DFT results

At the r²SCAN shifted to the HSE06 gap level, La3AlO6 in Cmc2_1 shows a direct absorption onset at α = 1 μm⁻¹ of 6.05 eV, a calculated excess of the optical onset over the energy gap of 0.25 eV, a direct absorption onset at α = 10 μm⁻¹ of 6.43 eV, an absorption coefficient at 589 nm from direct transitions of 0.00 per μm and a photovoltaic efficiency limit of a 0.5 μm film from direct optical transitions of 0.0 %.
At the DFT-r2SCAN level, HfCoPtIn in F-43m shows an E_f of -0.65 eV/atom.
At the DFT-r2SCAN level, SrAuO2 in C2/m shows a single-crystal elastic constant C46 of 8.0 GPa.
According to DFT-r2SCAN, tetragonal KN3 in I4/mcm has a potassium electric field gradient (Vzz) of 0.40 ×10²¹ V/m², an asymmetry parameter of the electric field gradient at K of 0.00, an absolute value of eQV_zz/h at the potassium nucleus of 0.585 MHz and a max. NQR freq. (K) of 0.292 MHz.
At the DFT-r2SCAN level, Zr5RhSb3 in P6_3/mcm shows a product of resistivity and electron mean free path along the least favourable axis of 26.2 ×10⁻¹⁶ Ω m².
According to DFT-r2SCAN, Ir3Si4 in Pnma has a mean Bader atomic volume of iridium of 21.1 Å^3 and a mean Bader atomic volume of silicon of 9.5 Å^3.
At the DFT-r2SCAN level, MgAg2 in Cmcm shows a product of resistivity and electron mean free path along the least favourable axis of 10.1 ×10⁻¹⁶ Ω m².
According to DFT-r2SCAN, Ca4YMg5 in P4/mmm has an yttrium electric field gradient (Vzz) of 2.91 ×10²¹ V/m² and an asymmetry parameter of the electric field gradient at Y of 0.00.
At the DFT-r2SCAN level, Ba2Mg4GaSi3 in P-4m2 shows a volume-specific absorption cross-section σ_abs/V of a small sphere in H₂O (400–700 nm) of 12 μm²/μm³ and a volume-specific absorption cross-section σ_abs/V of a small sphere in H₂O (700–1350 nm) of 8.4 μm²/μm³.
At the r²SCAN+rVV10 level, Ta2PdS5 in Cmcm shows a calculated energy gap of 0.00 eV.
At the DFT-r2SCAN level, SrAgGe in Imm2 shows a 4d orbital population per Ag atom (occupied states) of 9.8, a silver 4d band centre (filled states only, Fermi level at zero) of -5.47 eV, a 4s orbital population per Ge atom (occupied states) of 1.7, a germanium 4s band centre (filled states only, Fermi level at zero) of -8.69 eV, a 4p orbital population per Ge atom (occupied states) of 3.6 and a germanium 4p band centre (filled states only, Fermi level at zero) of -2.57 eV.
At the r²SCAN+U level, PbNpF6 in Fm-3m shows a magnetic moment per atom of 0.38 μB/atom.